With DFT (LDA), we obtain for Mo2PtNi (space group P4/mmm) (remark: doubtful) an average DOS within approximately ±0.2 eV of the Fermi level of 0.890 states/eV per atom and an average electron speed at the Fermi level of 3.220 10⁵ m/s.

With SCAN+rVV10, we obtain for Sc2AsTe (space group R3m) a calculated bandgap energy of 0.00 eV.

With WC, we obtain for SnSi6C (space group Pm) (-1.5% equibiaxial strain in (100)) a calculated bandgap energy of 0.00 eV.

Calculations on Mg2SiSe4 (space group I-42m) with AM05 yield a mean electronic dielectric constant ε∞ of 4.971, a direction-averaged n(0) of 2.230 and a ne − no of 0.024.

With DFT-r2SCAN, we obtain for lanthanum ditelluride (space group P2_1/c) a Te-site bond distance averaged over the first neighbor shell of 3.289 Å.

Calculations on BeNaAgSiSe4 (space group I-4) (-2.4% uniaxial deformation along [110]) with DFT (LDA) yield a calculated direct gap Eg,dir of 1.488 eV.

Calculations on MnCo (space group Pmma) (+0.5% equibiaxial strain in (001)) with DFT-HSE06 (remark: without LO-TO splitting) yield a highest Γ-point phonon frequency of 316 cm⁻¹.

With BLYP, we obtain for K2S2O5 (space group P2_1/m) a calculated bandgap energy of 3.39 eV.